Calculated properties

At the rev-vdW-DF2 on r²SCAN+rVV10 geometries level, one Kr atom in methylated silica glass (SiCOH) with three Si atoms per methyl group (simulation cell Si₃₀C₁₀O₅₅H₃₀) (remark: not checked against measurements; the glass is a bond-switching model) shows a binding energy at the deepest site in the host (free gas as zero, negative if bound, median across 5 cells) of -0.24 eV. According to CCSD(T)//PBE0-D3(BJ), the gas-phase reaction Li(NMe2) → LiH + MeN=CH2 (remark: not checked against measurements; the saddle lies below the separated products) has an enthalpy of activation at 298 K (one step) of 91.6 kJ/mol. At the RPBE//rev-vdW-DF2 level, H loss from Ta(NH₂)Br₅* to give Ta(NH)Br₅* and H* on the N-terminated (101̄1) facet of epsilon-TaN (remark: a lower path, on which other bonds change too, may exist; the barrier may be far too high, as the path may not begin at the reactant's lowest pose) shows an activation barrier relative to the adsorbed reactant of 0.93 eV. According to r²SCAN-D4//ωB97X-D3(BJ), the gas-phase dissociation MgH(NHMe) → Mg(NHMe) + H (remark: not checked against measurements) has a bond dissociation energy D_0 of 2.83 eV. At the r²SCAN+rVV10 level, a free-standing ZrO₂ slab (parent phase: monoclinic P21/c, orientation: (1̄01), cation layers: 8) (with 1 × (O added as a peroxide) on each face per 35 Å² cell) (remark: not checked against measurements) shows a cation layer 7 effective coordination number (layers numbered from the higher-vacuum-level side) of 6.8 and a cation layer 8 effective coordination number (layers numbered from the higher-vacuum-level side) of 5.9. At the r²SCAN+rVV10//rev-vdW-DF2 level, Mo(N(CH₃)₂)3 → Mo(N(CH₃)₂)2 + N(CH₃)₂ (all species adsorbed, Mo₃Si(110), Si termination) (remark: this method puts whole depositions too far uphill) shows a reaction energy with each species adsorbed separately of -0.50 eV. At the RPBE//r²SCAN+rVV10 level, the etch step (*Si)3Si• + CCl4(g) → (*Si)3SiCl + CCl3(g) (the dangling bond taking Cl from CCl4) on Si(111), with one H on each top Si atom (1.15 nm² cell) (remark: not checked against measurements) shows an adsorption energy of the pre-reaction complex (negative if exothermic) of 0.24 eV, a reaction energy ΔEr (free reactants → free products) of -1.28 eV, a reaction energy ΔEr (free reactants to adsorbed products, desorption excluded) of -1.10 eV and a desorption energy E_des of the volatile product of -0.18 eV. According to LAK on r²SCAN geometries, an O atom (bonded to 2 In, 1 Ga and 1 Zn; 3.07 Å from the defect) at an O vacancy holding one H (charge -1; as H on metal; the missing O was bonded to 2 In, 1 Ga and 1 Zn; nearest metals In at 1.8 Å, In at 1.9 Å, In at 2.7 Å, In at 3.3 Å and Ga at 3.6 Å) in non-crystalline In–Ga–Zn oxide with [In]:[Ga]:[Zn] = 5:1:3 (remark: such values missed their lab check; a learned potential made the glass; it may ionize in a larger cell; metals trap two of the electrons, and in HSE06 such forms are almost never as stable as charge +1) has a C_Q(¹⁷O) of -3.37 MHz. According to HSE06 (relaxed in HSE06), interstitial H in amorphous InGaZnO₄ (cooling rate of 270 × 10¹² K/s) (168-atom sample no. 1) (remark: a learned potential made the glass; not checked against measurements; the RPA puts such levels lower in energy) has an E_CBM − ε(+1/-1) for the lowest-energy site at each q (hydride only at q = -1) of -0.72 eV and an EC − ε(+1/-1) with each charge state at its lowest-energy site of -0.55 eV. At the HSE06-D3(BJ)//r²SCAN+rVV10 level, the reaction O-H* + HfCpCl3 → O-HfCl3* + CpH (HfCpCl3 = trichloro(cyclopentadienyl)hafnium) on amorphous SiO2 with 4.1 OH per nm² (1.45 nm² cell) (remark: not checked against measurements; includes a surface proton's move; one patch of a glass that a learned potential made; the reference surface relaxed to a lower form; the slab has a lower form) shows an E(adsorbed products) − E(separated reactants) of -1.21 eV, a net reaction energy with reactants and products at infinite separation of -0.45 eV and an energy required to desorb the gaseous product of 0.77 eV. According to ωB97X-D3(BJ), the transition state of the gas-phase oxidative addition Pt(CH3)2(cod) + SiH2Cl2 → PtH(SiHCl2)(CH3)2(cod) (singlet path; cod: 1,5-cyclooctadiene) has a length of the breaking Si–H bond of 1.56 angstrom, a MBO of the breaking Si–H bond of 0.74, an incipient Pt–Si bond distance of 2.61 angstrom, a MBO(Pt···Si) for the bond being formed of 0.36, an incipient Pt–H bond distance of 1.82 angstrom and a MBO(Pt···H) for the bond being formed of 0.21. According to transition-state theory with Eckart tunneling on PBE0-D3(BJ)//ωB97X-D3(BJ), the gas-phase reaction RuO4 + SiH3OH → RuO3(OSiH3)(OH) (second reactant: a molecular model of a lone silanol, in its smallest model; surface modeled: silica) (remark: not checked against measurements) has a log10 of the bimolecular rate constant in cm³/(molecule·s) at 100 °C (high-pressure limit) of -29.5, a log10 of the bimolecular rate constant in cm³/(molecule·s) at 200 °C (high-pressure limit) of -26.2, a log10 of the bimolecular rate constant in cm³/(molecule·s) at 300 °C (high-pressure limit) of -24.1 and a log10 of the bimolecular rate constant in cm³/(molecule·s) at 400 °C (high-pressure limit) of -22.5.